Task: estimate the HSE06 ΔSCF on r2SCAN+rVV10 geometries result for a surface Hf atom (bonded to 6 O, and to O of the adsorbate; 2.0 Å below the adsorbate-free surface's top heavy atom) beside intact adsorbed MeOH on hydroxylated monoclinic (1̄11) HfO₂ with surface densities of 2.3 × 10¹⁴ cm⁻² terminal OH, 2.3 × 10¹⁴ cm⁻² bridging OH and 2.3 × 10¹⁴ cm⁻² H₂O (coverage 0.76 per nm²) (remark: its lab check passed, but had no case like this; less sure for a transition metal in a compound).
Answer: Hf 4f7/2 binding energy shift relative to the substrate peak 0.30 eV

Task: estimate the r2SCAN+rVV10 on rev-vdW-DF2 geometries result for an ordered monolayer of the phosphonic acid C6H2F5O3P (R-PO(OH)2 → RPO3H* + H*, R = pentafluorophenyl, H* on a surface anion) on rutile SnO₂, clean (110) surface (2.33 molecules per nm², 1 per cell) (remark: not checked against measurements; sensitive to the slab's thickness; protons moved, so the layer isn't quite the equation's product).
Answer: monolayer formation energy per molecule from the uncoated substrate and the vapor (negative values favorable) -4.57 eV

Task: estimate the DFT (PBEsol) result for layered hexagonal AlN co-doped with 8.33 cat% Ca and 8.33 cat% Hf, held flat (clamped to the wurtzite phase's (0001) plane at 0% biaxial strain, one quasi-random Al40Ca4Hf4N48 cell) (remark: not checked against measurements).
Answer: unit-cell dimension a 3.210 Å and lattice parameter c 4.525 Å

Task: estimate the transition-state theory on r2SCAN+rVV10 result for the ligand transfer F* + AlCl3 → Cl* + AlFCl2, which hands Cl to the added Zr atom (originally bonded to 6 F) on β-ZrF₄(100) with one additional formula unit of ZrF₄ (1.54 nm² cell) (remark: this method missed its lab check on barriers; a lower path may exist; the products lie above the transition state).
Answer: log10 of the unimolecular rate constant in s⁻¹ at 150 °C, adsorbed state to transition state 2.3, log10 of the unimolecular rate constant in s⁻¹ at 250 °C, adsorbed state to transition state 4.0 and log10 of the unimolecular rate constant in s⁻¹ at 350 °C, adsorbed state to transition state 5.2

Task: estimate the r2SCAN+rVV10//rev-vdW-DF2 result for I loss from Ta(NH₂)I₄* to give Ta(NH₂)I₃* and I* on the N-terminated (101̄1) facet of epsilon-TaN (remark: the same calculation in rev-vdW-DF2 missed its lab check).
Answer: energy barrier for the surface reaction from the adsorbed initial state 0.06 eV

Q: What does r2SCAN ΔSCF on r2SCAN+rVV10 geometries give for an F atom (bonded to C, and to Ti of the surface) of intact adsorbed octafluorocyclobutane on bare, unpassivated (001) surface of the C54 polymorph of TiSi₂ (coverage 0.64 per nm²) (remark: its lab check passed, but had no case like this; the thin slab distorts; the surface is metastable, as it has a lower form; at best metastable, as a reacted form is lower)?
A: The F 1s binding energy (referenced to the Fermi level, calibrated to one measured line) is 688.80 eV.

Q: What does LAK ΔSCF on r2SCAN geometries give for an N atom (bonded to 1 Ta at 1.90 Å and 2 Hf at 2.19 Å; 0.1 Å from the defect's centre; 1.9 Å into the amorphous HfO2 from the electrode's outer plane) at an O vacancy (2.0 Å into the amorphous HfO2 from the electrode's outer plane) in a stack of amorphous HfO₂ layer between (001)-oriented TaN electrodes with an additional 4.8 oxygen atoms per square nanometre (remark: atoms' shifts narrowly missed their lab check; one small model of the interface; the stack has a lower, rebuilt form; includes a wider rearrangement of the stack; atoms move off their sites)?
A: The N 1s chemical shift relative to the same atom in the absence of the defect is -1.41 eV.

Task: estimate the LAK on r2SCAN geometries result for a Ga atom (bonded to 5 O; to 4 O without the defect; 3.91 Å from the defect) at interstitial H (charge -1; as a hydroxyl; nearest metals Ga at 2.4 Å, Zn at 2.5 Å, Ga at 2.7 Å, Zn at 2.8 Å and Ga at 2.9 Å) in a-GaZnO (Ga:Zn = 2:1) (remark: such values missed their lab check; a learned potential made the glass; metals trap two of the electrons; includes a lasting rearrangement of the glass).
Answer: ⁷¹Ga NMR quadrupolar coupling parameter C_Q 12.2 MHz

Q: What does HSE06 hybrid DFT give for (V_N + H) near the interface of polar-oriented Al₀.₂₅Ga₀.₇₅N with overlying Si₃N₄ (1.4 Å into the amorphous Si3N4 from interface 2, the N face, (000-1), of Al0.25Ga0.75N against Si3N4) (remark: one site in one model; the defect moves or rebonds away from this site; not checked against measurements)?
A: The Eb (>0 bound) vs. interstitial H at 5.7 Å in a-Si₃N₄, EF = E_CBM(Al₀.₂₅Ga₀.₇₅N) is -0.67 eV.

Task: estimate the DFT-LDA result for a rutile TiO₂ supercell (16 formula units) with 2 Sc and 1 Mo substituting for Ti atoms (lowest arrangement found, stress-free, space group Fmm2, the ideal rutile cell's axes a ≤ b, single domain at 0 K and fixed strain) (remark: the same calculation in r2SCAN+rVV10 missed its lab check; the rutile cell can't hold a distortion that may lower it; functionals give different space groups; the cell is polar, so this may be a frozen ferroelectric's response; undoped rutile TiO2 comes out much too soft).
Answer: large-signal permittivity along c over ±1 MV/cm 237, induced dipole moment per unit volume along c in a 1 MV/cm field 20.90 μC cm⁻² and ESD at 1 MV/cm along c 8.10 J/cm³

Q: What does PBEsol + non-self-consistent spin-orbit coupling on rescaled r2SCAN geometries give for a suspended (0001)-oriented film, 0.71 nm in thickness, of WC (P6̄m2) (5 atomic layers, both faces W-terminated, with 6.8 Cl atoms/nm² adsorbed in an ordered layer on the top face, 300 K, current along [1-100]) (remark: not checked against measurements; the adsorbed atoms are so close that they probably repel and overlap)?
A: The ballistic conductance per unit width G/W is 5.10 G₀/nm, the conductance per unit cross-section in the ballistic limit is 0.559 ×10¹⁵ S/m², the ballistic conductance per unit area relative to bulk is 1.88, the (σ/τ)/(σ/τ)_bulk at equal constant τ is 1.39 and the ballistic conductance relative to the clean film along the same crystal direction is 0.830.

Q: What does r2SCAN ΔSCF on r2SCAN+rVV10 geometries give for a Ga atom (in C4H10Ga; bonded to 2 C, and to 3 Al of the surface) of reacted GaEt3 (split into C4H10Ga (on Al) and C2H5 (on Al)) on bare Al(111) (coverage 0.91 per nm²) (remark: not checked against measurements; other products may be lower)?
A: The ΔBE(Ga 2p3/2) + Φ(adsorbate-free surface), relative to Ga coordinated to 3 C in gaseous GaEt3 is -2.59 eV, the initial-state part of the Ga 2p3/2 shift (relative to Ga bonded to 3 C in gaseous GaEt3, after adding the adsorbate-free surface's work function) is 0.63 eV and the final-state (screening) part of the Ga 2p3/2 shift (relative to Ga bonded to 3 C in gaseous GaEt3, after adding the adsorbate-free surface's work function) is -3.22 eV.

Task: estimate the r2SCAN meta-GGA result for a complex of hydrogen with a Si dangling bond (back-bonded to 2 Si + 1 O) in the near-interface region of HfSiO₄ on Si(001) (0.7 Å into the Si from interface 1, the upper (001) face of Si against HfSiO4) (remark: one site in one model; a lower structure may be missing; the same calculation in HSE06 missed its lab check).
Answer: binding energy of H relative to a free H atom (positive if bound), charge state 0 before and after binding 3.57 eV, binding energy relative to an isolated H atom with the Fermi level at the Si valence band maximum (positive = bound) 3.52 eV, BE relative to gas-phase atomic H (EF = (EC + EV)/2 of Si, positive = favorable binding) 3.57 eV and binding energy Eb with respect to a free H atom (EF at the Si CBM, Eb > 0 if bound) 3.57 eV

Task: estimate the RPBE result for a 2-atom In cluster on TiN(111), with a full layer of NH in the places of the next N (unreacted with the surface) (remark: the same calculation in r2SCAN+rVV10 missed its lab check; the heaped form may be barely stable, or a saddle; an idealized termination).
Answer: energy of the heaped or upright form relative to the flat-lying form 0.37 eV

Task: estimate the DD-RSH-CAM result for interstitial Pt in HfZrO4 (Cmmm).
Answer: distance between Pt and its nearest neighbor O in the +4 charge state 1.97 Å, distance between Pt and its nearest neighbor O in the +2 charge state 1.98 Å, distance between Pt and its nearest neighbor O in the 0 charge state 1.97 Å, distance between Pt and its nearest neighbor O in the -2 charge state 2.28 Å and distance between Pt and its nearest neighbor O in the -4 charge state 2.26 Å

Q: What does optB86b-vdW on r2SCAN geometries give for chromium diffusion via vacancies in TiRu (Pm3̄m) (on Ti's site, paired with a vacancy of Ti, rich limits set by the pure elements or spontaneous vacancies, ignoring other compounds) (remark: the same calculation in r2SCAN missed its lab check; an upper bound; diffusion in real samples may be far faster)?
A: The activation energy of diffusion with equilibrium vacancies, Ru-rich is 4.47 eV and the activation energy of diffusion with equilibrium vacancies, Ti-rich is 6.00 eV.

Task: estimate the DFT-LDA result for a superlattice of alternating (111) layers of perovskite BaTiO₃ and BaZrO₃ (3 and 1 cation planes in turn, stress-free) (remark: not checked against measurements).
Answer: energy measured from the phase-separated perovskites 0.75 BaTiO₃ + 0.25 BaZrO₃ 12.1 meV per formula unit

Q: What does G0W0@ωB97X-D3(BJ)//ωB97X-D3(BJ) give for gaseous In(iPr-fmd)2 (name: bis(N,N'-diisopropylformamidinato)indium) (remark: not checked against measurements)?
A: The vertical ionization energy from occupied level 1 (counted from the HOMO, degenerate levels as one) is 6.5 eV, the vertical ionization energy from occupied level 2 (counted from the HOMO, degenerate levels as one) is 7.6 eV, the vertical ionization energy from occupied level 3 (counted from the HOMO, degenerate levels as one) is 9.5 eV, the vertical ionization energy from occupied level 4 (counted from the HOMO, degenerate levels as one) is 9.6 eV, the vertical ionization energy from occupied level 5 (counted from the HOMO, degenerate levels as one) is 9.8 eV and the vertical ionization energy from occupied level 6 (counted from the HOMO, degenerate levels as one) is 10.2 eV.

Q: What does r2SCAN meta-GGA give for an In atom (bonded to 6 O at 2.09 to 2.37 Å) (the lower in coupling of 2 such) in amorphous-phase In₂O₃ (defect-free, quenched sample 7) (remark: such values missed their lab check, which had only other elements; a learned potential made the glass)?
A: The C_Q(¹¹⁵In) is -238 MHz and the electric field gradient asymmetry parameter is 0.52.

Q: What does PBEsol on HSE06 geometries give for Hf on Zr's site next to Mg on Zr's site in monoclinic ZrO2 (P21/c) (charge -1, spin 1/2, about C1 symmetry, nucleus: Zr with 7 O at 2.03 to 2.25 Å, 2.2 Å from the atom with the most spin) (remark: this charge is never the stable one; the isotropic part is numerically unsure by about 3 MHz; the isotropic part lacks core polarization)?
A: The ⁹¹Zr Fermi contact term A_iso is 9.36 MHz.

Q: What does PBEsol ΔSCF on r2SCAN+rVV10 geometries give for a C atom (in C9H24N3Zr; bonded to 3 H and N; one of 3 alike) of the adsorbed product of the step O-H* + Zr(NEtMe)4 → O-Zr(NEtMe)3* + HNEtMe on a-Ta₂O₅ (4.7 OH/nm²) (coverage 0.79 per nm²) (remark: not checked against measurements; one small patch, and a learned potential made the glass; the surface is metastable, as it has a lower form; the product may have lower forms)?
A: The shift in C 1s binding energy from C bonded to 3 H and N in gas-phase Zr(NEtMe)4 (mean over 4 atoms) is -0.57 eV.

Task: estimate the r2SCAN meta-GGA result for Ru in place of W at the coincidence heterointerface of tetragonal WSi₂(110) and Si-terminated zinc-blende (3C) SiC(111) (most stable site, one solute atom per 0.71 nm², matched at 4:9 surface cells, rotated by 0.2°, SiC strained by -1.7% and -2.5%) (remark: an idealized interface, with no sites tried inside the SiC).
Answer: solute-to-nearest-Si distance for the Ru solute 2.46 Å, solute-to-nearest-W distance for the Ru solute 3.07 Å, Bader partial charge of the Ru impurity atom -0.91 e, Hirshfeld spin moment of the Ru solute 0.00 μ_B and Voronoi polyhedral volume of the Ru solute atom 13.4 Å^3

Task: estimate the PBEsol on r2SCAN geometries result for amorphous Ru₅₀Zr₅₀ with one Ru atom replaced by La (mean over sites) (remark: not checked against measurements; a learned potential made the glass; some hops end in hardly any well; only 1 site gave a value; sites were chosen for an easy hop of the host's atom).
Answer: migration barrier into a neighboring Ru vacancy 0.34 eV

Q: What does r2SCAN meta-GGA give for a single interstitial Ni atom in a-As₂Se₃ (charge -1, mean over cells' lowest sites) (remark: this method missed its lab check; a learned potential made the glass; the guest binds to a flaw of the glass in some cells)?
A: The NN distance around Ni is 2.27 Å.